compound; space group; system; method; remark; result
(100) ordered ZnGeAs0.5P1.5 surface; C2; terminated by half a layer of P, with ZnGe beneath; r²SCAN; -; γ_surf 0.98 J m-2
calcio-olivine (Ca2SiO4); -; substitutional Al impurity at the Si site (Al_{Si}); r2SCAN with HSE06 band edges; further charges may be stable; "zero-phonon line (ZPL) for electron capture at q = 0 4.06 eV; Franck–Condon shift for electron capture at charge 0 1.30 eV; ⟨ħω⟩ (e⁻ capture, initial q = 0) 60 meV; lower-bound Huang-Rhys factor for capture of an electron by the defect with charge 0 21.5; classical electron capture barrier for charge state 0 1.46 eV; PL peak position for radiative electron capture by the 0 charge state 2.76 eV"
beta-Ga2O3; C2/m; Sn on Ga's site next to a vacancy of Ga; HSE; "Sn_Ga–v_Ga(+2) can rearrange into a lower defect; the host may rearrange around Sn_Ga–v_Ga(+2); Sn_Ga–v_Ga can rearrange into a lower defect"; "metastable (+2/+1) level relative to the valence band maximum 1.41 eV; metastable (+2/+1) level's depth below the conduction band minimum 2.77 eV"
La2MnIr3; R-3m; (10-11) surface, ending in Ir over La; r²SCAN; -; workfunction 3.42 eV
C15H13F; Cc; substitutional O impurity at the F site (O_{F}); r2SCAN+rVV10 with HSE06 band edges; -; "unpaired-electron count n_unp at a net charge of 0 1; unpaired-electron count n_unp at a net charge of -1 0.00"
(10-10) CsV(SO4)2 surface; P-3; O-terminated, with SO beneath, from the bulk band edges; HSE; -; conduction band minimum below the vacuum level 4.53 eV
Al4TiO8; C2/m; Si on Al's site, site 4i at 0.46 0 0.29; r2SCAN with HSE06 band edges; "further charges may be stable; Its formation energy is below zero at every Fermi level, so either the crystal takes up this defect in bulk, or a competing phase that would limit it isn't listed"; "0–0 transition energy for hole capture starting from charge state 0 3.17 eV; E_rel (h⁺ capture at q = 0) 0.81 eV; ⟨ħω⟩ (h⁺ capture, initial q = 0) 90 meV; lower-bound Huang-Rhys factor for capture of a hole by the defect with charge 0 9.1; classical barrier height Eb for nonradiative h⁺ capture at q = 0 1.70 eV; emission maximum assuming radiative hole capture by a center of charge 0 2.35 eV"
YAg2; I4/mmm; neutral Ag vacancy, Ag-rich; r²SCAN; -; defect formation enthalpy ΔHf 1.18 eV
(101) RuO2 surface; P4_2/mnm; O-terminated, with Ru beneath; r²SCAN; -; direction-averaged surface stress (tensile positive) 0.7 N/m
(100) BaMg2Pt surface; Cmcm; BaMg2Pt-terminated, with BaMg2Pt beneath; r²SCAN; -; direction-averaged surface stress (tensile positive) 0.5 N/m
EuPt4In; F-43m; (100) surface, ending in half a plane of Eu over 2 Pt; r²SCAN; -; atom-projected moment m of the Eu atoms closest to the surface 6.72 μ_B
FeSi4As4; P1; Ge on As's site, site 1a at 0.33 0.23 0.77, in the growth that favours it most; r2SCAN with HSE06 band edges; further charges may be stable; ΔHf (EF = E_VBM + Eg/2) 0.91 eV
3R-CuAlO2; -; Al-on-Cu antisite (Al_{Cu}); HSE; -; "(+2/+1) level relative to the valence band maximum 0.86 eV; (+2/+1) level's depth below the conduction band minimum 2.63 eV; (+1/0) level relative to the valence band maximum 1.65 eV; (+1/0) level's depth below the conduction band minimum 1.83 eV; (0/-1) level relative to the valence band maximum 2.97 eV; (0/-1) level's depth below the conduction band minimum 0.52 eV"
PtGeSe; Pca2_1; substitutional Cl impurity at the Se site (Cl_{Se}); HSE; further charges may be stable; "(+1/0) level relative to the valence band maximum 0.85 eV; (+1/0) level's depth below the conduction band minimum 0.00 eV"
stannite Cu2MgSnS4; -; substitutional Sb impurity at the Sn site (Sb_{Sn}); r2SCAN with HSE06 band edges; -; "unpaired-electron count n_unp at a net charge of +1 0.00; unpaired-electron count n_unp at a net charge of 0 1; unpaired-electron count n_unp at a net charge of -1 0.00"
ordered InAs0.75P0.25; P-43m; substitutional C impurity at the P site (C_{P}); HSE; -; "(0/-1) level relative to the valence band maximum 0.03 eV; (0/-1) level's depth below the conduction band minimum 0.62 eV"
ordered Sc0.125Ga0.875N; Cm; N interstitial (N_{i}); r2SCAN with HSE06 band edges; -; "(+2/+1) level relative to the valence band maximum 1.05 eV; (+2/+1) level's depth below the conduction band minimum 2.33 eV; (0/-1) level relative to the valence band maximum 2.64 eV; (0/-1) level's depth below the conduction band minimum 0.74 eV"
β-Si3N4; P6_3/m; Ge–C complex (Ge_{Si}–C_{N}); PBE0; -; "(+1/0) level relative to the valence band maximum 1.58 eV; (0/-1) level relative to the valence band maximum 2.44 eV"
GdIn3; Pm-3m; (110) surface, ending in GdIn over 2 In; r²SCAN; -; workfunction 3.34 eV
Sr2Ca3Ag2; C2/m; (001) surface, ending in Ca over Ag; r²SCAN; -; shift of the outer Ca atoms toward the vacuum, relative to the slab midplane -0.21 angstrom
Ag2InAlSe4; I-4; interstitial H, in the growth that favours it most; r2SCAN+rVV10 with HSE06 band edges; -; "E_f(q = +1, EF = E_VBM) 0.64 eV; E_f(q = -1, EF = E_VBM) 3.17 eV"
Rb2Na3ReO6; C2/m; substitutional Co impurity at the Re site (Co_{Re}); r2SCAN with HSE06 band edges; further charges may be stable; "unpaired-electron count n_unp at a net charge of 0 4; unpaired-electron count n_unp at a net charge of -2 2"
(110) rock-salt ScN surface; -; ScN-terminated, with ScN beneath, from the bulk band edges; r²SCAN; -; VBM depth below vacuum 3.52 eV
BaY2O4; Pnma; (001) surface, ending in O over O and Ba, from the bulk band edges; r²SCAN; -; conduction band minimum below the vacuum level 1.23 eV
CuAlTeS; Cc; substitutional N impurity at the S site (N_{S}); r2SCAN with HSE06 band edges; further charges may be stable; "(0/-1) level relative to the valence band maximum 0.35 eV; (0/-1) level's depth below the conduction band minimum 2.14 eV"
(112) Zr2Ni2GaBi surface; I-42d; Zr-terminated, with Zr and 2 Ni beneath, from the bulk band edges; HSE; -; conduction band minimum below the vacuum level 3.04 eV
MgTi2(PO4)3; R-3c; -; r²SCAN; -; m(Ti) 0.36 μ_B
Ag4SiO4; P42/n; As on Si's site; r2SCAN with HSE06 band edges; -; "(+1/0) level relative to the valence band maximum 1.71 eV; (+1/0) level's depth below the conduction band minimum 0.14 eV"
(101) T′-La2PdO4 surface; -; terminated by half a layer of PdO, with O beneath; r²SCAN; -; "shift of the outer Pd atoms toward the vacuum, relative to the slab midplane -0.16 angstrom; shift of the outer O atoms toward the vacuum, relative to the slab midplane -0.01 angstrom"
(100) K3ZnH5 surface; I4/mcm; K-terminated, with 2 H beneath, from the bulk band edges; HSE; -; VBM depth below vacuum 4.36 eV
(001) Al2CS surface; I-42d; terminated by half a layer of Al, with CS beneath; r²SCAN; -; "offset of occupied surface levels above the VB edge 1.10 eV; offset of the empty surface band minimum below the bulk CBM 0.68 eV; direction-averaged surface stress (tensile positive) -0.5 N/m"
Cu2CdGeTeS3; Cm; substitutional F impurity at the Te site (F_{Te}); HSE; -; "(+1/-1) level relative to the valence band maximum 0.91 eV; (+1/-1) level's depth below the conduction band minimum 0.29 eV"